Simulation summary

| Crystal | Symmetry | Theory | States at the Fermi level [per eV per atom] |
|---|---|---|---|
| Cu₂CoGa | F4̄3m | r²SCAN | 0.34 |